Computed values

compound, symmetry, system, method, remark, result
Be₁₇Zr₂, R3̄m, "Y substituting for Zr, 1 in 4", HSE, -, density of electronic states g(E) within roughly 0.4 eV on either side of the Fermi level 0.138 states/eV per atom
GaAlS₃, R32, "P substituting for S (site 1 of 2), 1 in 24", AM05, -, calculated highest occupied to lowest unoccupied eigenvalue gap 0.140 eV
CaAl₃Ge, P1, "neutral Al-on-Ge antisite, 25-atom cell, from the pure elements", MACE-MPA-0 (machine-learned potential), doubtful, formation energy 0.19 eV
BaPdS₂, -, "(110)-oriented film, about 11 Å thick, with Ca for the outermost Ba", TASK, -, E_vac − E_CBM 3.46 eV
Na₂Pd₃O₄, Immm, "neutral O vacancy defect, 36-atom cell, from the pure elements", GGA-PBEsol, -, formation energy 2.87 eV
SrCuGe₃, Fmm2, -, MACE-MPA-0 (machine-learned potential), -, VRH shear modulus G 17.81 GPa; Young's modulus (Voigt–Reuss–Hill average) 48.09 GPa; Poisson's ratio ν_H in the Hill approximation 0.350; v_L (polycrystal) 3.618 km/s; polycrystalline transverse sound velocity 1.737 km/s; Debye temperature from elastic constants 211.5 K
Cs₂AgAuTe₂, P6̄m2, "Ba substituting for Cs, 1 in 8", N12, -, substitution energy E_sub -0.14 eV
GaAl₂P₃, P6₃mc, "neutral P vacancy defect (next to 4 Al), 36-atom cell, from the pure elements", WC, doubtful: it includes the strain energy of another functional's geometry, formation energy 4.03 eV